Calculated properties

ordered In<sub>0.75</sub>Ga<sub>0.25</sub>P<sub>0.25</sub>As<sub>0.75</sub> (No. 156), -1.5% biaxial strain parallel to (0001)
functional: DFT-PBEsol
E<sub>strain</sub>: 4.964 meV per atom
mean in-plane stress (negative in compression): -2.027 GPa

Cr6AlP (Pm-3)
functional: DFT-HSE06
lowest zone-center optical phonon frequency (negative if imaginary): 193.2 cm-1

Er3GaO (Pm-3m)
functional: DFT (LDA)
total magnetic moment per atom: 1.4 μ_B/atom

BiOBr (bismuth oxybromide), freestanding sheet
functional: DFT-PBEsol
electron affinity (EA): 4.8 eV

MgZr<sub>4</sub>In<sub>5</sub> (No. 123)
functional: DFT-PBEsol
E<sub>form</sub>: -0.3 eV/atom

NiGe2SeTe2 (I4/mmm)
functional: SOGGA11
remark: not the ground state; doubtful
density of states within about 0.2 eV of the Fermi energy: 0.578 states/eV per atom

TaWV2S8 (P3m1)
functional: DFT-PBEsol
density of states within about 0.4 eV of the Fermi energy: 0.419 states/eV per atom
spin polarisation in the vicinity of the Fermi level: -13.43 %
maximum local spin moment: 0.901 μB

Au<sub>5</sub>In<sub>2</sub>Sn<sub>2</sub> (No. 164)
functional: DFT (LDA)
remark: doubtful: it relaxed to a cell whose proportions differ from the given one's by over 8%
density of states within about 0.2 eV of the Fermi energy: 0.301 states/eV per atom